DFT results

Calculations on the reaction C=C + HF → C(F)-CH of one molecule with one C=C bond in a-C:H network whose H atomic fraction is 36% (represented by C₉₆H₅₄) (at one 1.35 Å bond picked as typical, with the attacked C bonded to 3 C, and the double bond's other C to 1 H and 2 C at angles of 120° and 124° to the bond) with transition-state theory on r2SCAN+rVV10 (remark: not checked against measurements; the glass is a bond-switching model; may be several orders of magnitude too high; no tunnelling or back reaction) yield a log10 of the rate constant in s⁻¹ (once the molecule is beside the bond, 25 °C) of -22.9 and a log10 of the rate per bond in s⁻¹ (in equilibrium with the gas at 1 bar, 25 °C) of -23.1. With HSE06 + transition-state theory with r2SCAN prefactors, we obtain for H interstitial in amorphous In-Ga-Zn-O (In:Ga:Zn = 4:2:3) (number of atoms: 168, sample index: 3) (remark: a learned potential made the glass; the activation energy is too high, to judge by measurements; corrected for the glass's own relaxation) a log10 of the defect's diffusivity in cm²/s (at 100 °C, Fermi level at the conduction band minimum, with trapping at charge -1) of -18.6, a log10 of the defect's diffusivity in cm²/s (at 200 °C, Fermi level at the conduction band minimum, with trapping at charge -1) of -14.8, a log10 of the defect's diffusivity in cm²/s (at 300 °C, Fermi level at the conduction band minimum, with trapping at charge -1) of -12.4 and a log10 of the defect's diffusivity in cm²/s (at 400 °C, Fermi level at the conduction band minimum, with trapping at charge -1) of -10.7.